DFT results

formula; space group; system; method; remark; result
interstitial O atom in a symmetric Ru(0001)/amorphous HfO2/Ru(0001) structure; -; embedded 3.5 Å in the electrode at interface 1, 10.5×10¹³ cm⁻²; HSE06; "one site in one model; run without spin; only its sign was checked against measurements"; electron Schottky barrier shift (positive if the effective work function rises) 0.04 eV
alpha-gallium nitride; -; complex of arsenic on the nitrogen site and a nitrogen-site vacancy, charge 0, spin 1/2, about Cs symmetry, nucleus: Ga with 4 N at 1.94 to 1.95 Å, 3.2 Å from the atom with the most spin, mean of 2 alike; PBEsol on HSE06 geometries; -; "e²qQ/h for ⁶⁹Ga -2.67 MHz; integrated spin magnetization in the atom's Voronoi volume 0.007 electrons"
dissociation of Mo(NH2)(CO)* into Mo(NH2)* and CO* on Mo/N-terminated β-Mo2N(001); -; -; RPBE//rev-vdW-DF2; -; activation energy from the adsorbed reactant 0.57 eV
a shorted capacitor of wurtzite Al0.67Sc0.33N (0001) on Pt(111) and under Al(111); -; 8 cation planes thick, ordered alloy with zigzag chains of the rarer cation, fcc Pt and fcc Al strained to fit the film, abrupt single-domain model; PBEsol on r²SCAN+rVV10 geometries; "not checked against measurements; an electrode reconstructed; such voltages were far off in lab checks, mostly with the wrong sign"; built-in bias V_bi (TE minus BE electron barrier, D = 0) -0.88 V
amorphous InGaZnO4 with a low mass density of 5.24 g cm⁻³; -; O atom (bonded to 1 In, 2 Ga and 1 Zn at 1.88 to 2.22 Å), quenched structure 3, no defects; HSE06 on r²SCAN geometries; "such values missed their lab check; a learned potential made the glass"; C_Q(¹⁷O) 2.41 MHz
gaseous Mo(CO)2(PH3); -; name: dicarbonyl(phosphine)molybdenum; ωB97M-V//ωB97X-D3(BJ); -; spin multiplicity of the lowest electronic state 1
cubic indium phosphide; F-43m; chlorine on the phosphorus site, charge state +2, free-carrier scattering neglected, defect concentration 1 × 10²⁰ cm⁻³; PBEsol (partly with r²SCAN force constants) + T-matrix and Boltzmann transport; "the same calculation in r2SCAN missed its lab check on dopants that give free carriers; the defect's scattering is probably a little low"; "LTC at 300 K with a 20 nm boundary MFP 3.40 W/mK; LTC at 300 K with a 100 nm boundary MFP 6.52 W/mK; LTC at 300 K with a 1000 nm boundary MFP 11.1 W/mK"
clean W(100); -; one impact of a neutral 8 eV He atom, incidence: normal, impact parameters: 1.18 Å (first-layer W) and 1.37 Å (W, 1.5 Å deep), slab temperature: 0 K, depth origin: topmost host atom, positive downward; r²SCAN molecular dynamics; one trajectory, not a mean; slab kinetic energy at 100.5 fs 0.27 eV
fcc copper; -; migration of the fluorine interstitial, path: the lowest for long-range travel; RPBE; the same calculation in PBEsol missed its lab check; "ΔV_m (> 0 if the migration barrier rises under compression) 0.2 Å3; rate of change of the diffusion barrier with equibiaxial tensile strain in the (111) plane, lowest value over orientations -63 meV/%; highest slope of migration energy vs. tensile biaxial strain in the (111) plane among hop orientations 19 meV/%; strain coefficient of the migration energy under uniaxial tension along [100] 0 meV/%"
reaction Co(iPr-amd)2* → Co(CH3CH(CH2)NC(CH3)NCH(CH3)CH3)(iPr-amd)* + H* on Co(0001); -; iPr-amd: N,N'-diisopropylacetamidinate; rev-vdW-DF2; -; "d(C–H) at the transition state for the bond being cleaved 1.52 Å; magnitude of the TS imaginary frequency with the slab atoms held fixed 927 cm^-1; q_ads(TS), net Bader charge -0.68 e; ZPE difference between transition state and initial state -0.12 eV"
net ALD reaction MoI4(g) + 4/3 BH3(g) → Mo(s) + 2 H2(g) + 4/3 BI3(g); -; -; rev-vdW-DF2; this method missed its lab check, putting depositions too far uphill; "ΔE_rxn (electronic) -1.32 eV; ΔG_rxn (200 °C, each gas at 1 bar) -1.79 eV; ΔG_rxn (300 °C, each gas at 1 bar) -1.86 eV; ΔG_rxn (400 °C, each gas at 1 bar) -1.93 eV"
SiI2OCH(CH3)2_ads → SiIOCH(CH3)2_ads + I_ads on silicon-terminated TiSi2(111) with the C54 structure; -; -; RPBE//rev-vdW-DF2; the top lies below the separated reactants or products; activation energy from the adsorbed reactant -0.06 eV
B1 magnesium oxide; -; interstitial oxygen, charge 0, atom: O with 1 O at 1.43 Å and 3 Mg at 1.92 Å, part of the defect; HSE06 ΔSCF on r²SCAN geometries; such values missed their lab check; O 1s binding energy shift with respect to the pristine bulk 2.11 eV
AlN (wurtzite), In content 16.7% of cation sites; -; (0001) film, -1% biaxial strain, one Al40In8N48 SQS, single-domain; LDA; not checked against measurements; "e33 piezoelectric coefficient 1.29 C/m2; e31 piezoelectric coefficient -0.70 C/m2; e15 piezoelectric coefficient -0.46 C/m2; effective piezoelectric stress coefficient e31,f of a clamped film -1.08 C/m2"
hydroxylated monoclinic HfO2 (001) facet with 7.6 μ-OH groups per nm²; -; "C atom (in C9H24HfN3; bonded to 3 H and C; one of 3 alike) of the adsorbed product of the step O-H* + Hf(NEtMe)4 → O-Hf(NEtMe)3* + HNEtMe, coverage = 0.95/nm2"; r²SCAN ΔSCF on r²SCAN+rVV10 geometries; "its lab check passed, but had no case like this; the product may have lower forms"; C 1s BE (vs. E_vac of the adsorbate-free surface, one-point calibration to experiment) 289.71 eV
aqueous Ge–N bond cleavage by H2O in Ge(OH)3-NHGe(OH)3 (oxidized Ge nitride surface cluster); -; model with 3 extra explicit waters, reacting associatively in pure water; ωB97M-V/SMD//B3LYP-D4; this method missed its lab check; "gas-phase electronic contribution to the activation free energy at 25 °C 2.6 kJ/mol; implicit solvation contribution to the free energy barrier at 25 °C -4.8 kJ/mol; zero-point vibrational energy (ZPVE) contribution to the Gibbs energy of activation at 25 °C 14.4 kJ/mol; ΔH‡_thermal (25 °C, excl. ZPE) -4.6 kJ/mol; entropy term (-TΔS) of the free energy barrier at 25 °C 55.3 kJ/mol"
Si0.5Ge0.5(100)(2×1) with two Cl per dimer (one on each atom); -; etch step (*Ge)2(*GeCl)SiCl + HCl(g) → (*Ge)(*GeCl)SiCl2 + *GeH (HCl breaking the Si-Ge back bond), reacting Si: initial d(Si-Cl) = 2.04 Å, d(Si-Ge) = 2.38, 2.39, 2.46 Å, 2.38 Å bond broken, 1.22 nm² supercell; RPBE//r²SCAN+rVV10; "not checked against measurements; one random arrangement of the alloy"; "adsorption energy of the pre-reaction complex (negative if exothermic) 0.06 eV; energy of the product state with respect to the non-interacting reactants 1.08 eV; ΔE_rxn (separated reactants → product, best site found) 0.83 eV"
aqueous cleavage of the Ti-N bond of Ti(NH2)3-NHTi(NH2)3 (a cluster model of a nitrogen-rich nitride of Ti) by water; -; microsolvated by 3 additional waters, hydrolysis in pure water; PBE0-D3(BJ)/SMD//B3LYP-D4; "this method missed its lab check; includes the metal's uptake of water; the metal may hold too few waters; forms with a further bridge, which can be much lower, were left out"; "complexation free energy at 25 °C (reactant complex minus separated reactants) -321.4 kJ/mol; ΔG‡ (Ti–N cleavage, 25 °C, vs. separated reactants) -292.7 kJ/mol; G(product complex) − G(separated reactants) at 25 °C -355.4 kJ/mol"
Ir; Fm-3m; free-standing 1.78 nm thick (111) film, 8 atomic layers, with 7.8 H atoms/nm² adsorbed in an ordered layer on the top face; PBEsol on rescaled r²SCAN geometries; this method missed its lab check on elements' work functions; (Φ_top + Φ_bottom)/2 5.54 eV
the reaction Co(tmeda)Cl2* + SiH3* → Co(tmeda)Cl* + SiH3Cl* on Si-terminated CoSi2(111); -; tmeda: tetramethylethylenediamine; harmonic transition-state theory on RPBE//rev-vdW-DF2; only an estimate, as no saddle converged; "200 °C forward rate constant per site at unit coverages, log10(k/s⁻¹) 4.9; 300 °C forward rate constant per site at unit coverages, log10(k/s⁻¹) 5.8; 400 °C forward rate constant per site at unit coverages, log10(k/s⁻¹) 6.5; log10 of the site-normalized backward rate constant in s⁻¹ at unit coverages, 300 °C 7.8"
thermal ALD growth of Rh on the (111) facet of rhodium by successive exposures to (cycloocta-1,5-diene)(ethylcyclopentadienyl)rhodium, O2 and NH3; -; doses: 10 Pa for 2 s then 100 Pa for 10 s then 100 Pa for 10 s, with 5 s purges, cod: 1,5-cyclooctadiene; a mean-field microkinetic model on r²SCAN+rVV10//rev-vdW-DF2 (worse than guessing on published processes); "this model missed its lab check; depends on steps whose barriers are unknown; the model has no sink for the precursor's carbon, so any that stays limits growth; the slab's lower magnetic state isn't used"; ALD window lower temperature limit, 50–400 °C scan 225 °C
amorphous Al2O3 on amorphous InGaZn4O7; -; "Zn atom (bonded to 4 O at 1.90 to 2.16 Å and 1 Zn at 2.69 Å; 4.4 Å from the defect's centre; 4.4 Å into the amorphous InGaZn4O7 from the interface) at C on O's site with added H (charge +4; spin moment 1 μB; 1.6 Å into the amorphous InGaZn4O7 from the interface) in a stack"; r²SCAN ΔSCF on HSE06 geometries; "atoms' shifts narrowly missed their lab check; one small model of the interface; the mean of any spin-split line; includes a wider rearrangement of the stack; a lower structure may be missing"; defect-induced shift in the Zn 2p binding energy of the same atom 1.25 eV
gas-phase negative-ion formation process RuH + e⁻ → H⁻ + Ru; -; -; ωB97M-V//ωB97X-D3(BJ); "not checked against measurements; an atom's spin-orbit lowering may be too small"; E_th (thermochemical, 0 K) 1.97 eV
dissociative electron capture by gaseous NbCl4 to give NbCl3 + Cl⁻; -; -; ωB97M-V//ωB97X-D3(BJ); not checked against measurements; E_th (thermochemical, 0 K) 0.47 eV
H-covered In0.5Ga0.5P(001)-2×2; -; "reaction AsH3(g) + H* → AsH2* + H2(g) (exchange with a surface group; the molecule's H atom bonds to the surface group's H atom, and the rest of the molecule stays on the surface) at a surface P atom, one H on each dimer, 1.28 nm² cell"; RPBE//r²SCAN+rVV10; "not checked against measurements; one random arrangement of the alloy"; "activation barrier relative to the adsorbed state 1.33 eV; ΔE‡ measured from the infinitely separated reactants 1.48 eV; reverse barrier from the adsorbed products 0.89 eV; overall kinetic barrier for reaction and desorption (largest cumulative climb between any state and a later one) 1.48 eV"
gas-phase dissociation EtC≡CEt⁺ → CH3CH2CC⁺ (rearranged) + C2H5; -; parent molecule: 3-hexyne; ωB97M-V//ωB97X-D3(BJ); not checked against measurements; ΔE_diss(0 K) 3.96 eV
α-cristobalite SiO2(101) with 4.9 single silanols per nm²; -; "C atom (in C4H10AlO; bonded to 3 H and C; one of 2 alike) of the adsorbed product of the step O-H* + AlMe2(OiPr) → O-AlMe(OiPr)* + CH4, coverage 0.61 per nm²"; r²SCAN ΔSCF on r²SCAN+rVV10 geometries; "its lab check passed, but had no case like this; the product may have lower forms"; C 1s BE (vs. E_vac of the adsorbate-free surface, one-point calibration to experiment) 289.87 eV
gaseous 1-C4F8; -; name: octafluoro-1-butene; r²SCAN-D4//ωB97X-D3(BJ); -; IE_ad 10.00 eV
gaseous Te(OH)(OMe); -; name: hydroxo(methoxo)tellurium; ωB97M-V//ωB97X-D3(BJ); -; "Te 5p component of the MO hosting the attached electron after geometry relaxation of the anion 93 %; O 2p component of the MO hosting the attached electron after geometry relaxation of the anion 4 %; rms radius of the added electron's orbital at the anion equilibrium geometry 1.7 Å"
L10 TiAl(101) / 4 atomic planes of hcp Ru(0001) / L10 TiAl(101) junction; -; bottom → top, 2:4:2 in-plane cells, strain ε_max = 2.7%, 0° between close-packed rows, aligned leads; LDA + Landauer transport; "the same calculation in r2SCAN missed its lab check on sharp joins of pure metals; an idealized interface; its magnetic state is unsure"; "resistance–area product (RA) 1.42 fΩ m²; mean electron reflectivity 55.6 %; area-normalized Landauer conductance 0.3907 ×10¹⁵ S/m²"
gaseous WCl4(OH)⁻; -; triplet, anion of: tetrachloro(hydroxo)tungsten; r²SCAN-D4//ωB97X-D3(BJ); the singlet is spin-contaminated, so the true gap is probably about twice this; S–T gap E_singlet − E_triplet (without ZPVE) 0.35 eV
gaseous Ru(CO)5; -; 10 Pa in N2 diluent (100 Pa); unimolecular rate theory on ωB97M(2)//PBE0-D3(BJ); the same calculation in ωB97M-V missed its lab check on main-group rates; "decadic logarithm of the maximum total rate coefficient for single-step unimolecular decomposition in s⁻¹ at 100 °C -0.9; decadic logarithm of the maximum total rate coefficient for single-step unimolecular decomposition in s⁻¹ at 200 °C 2.8; decadic logarithm of the maximum total rate coefficient for single-step unimolecular decomposition in s⁻¹ at 300 °C 4.5; decadic logarithm of the maximum total rate coefficient for single-step unimolecular decomposition in s⁻¹ at 400 °C 5.4; temperature where the upper bound to the summed rate of one-step unimolecular decomposition pathways equals 0.01 s⁻¹ 80 °C"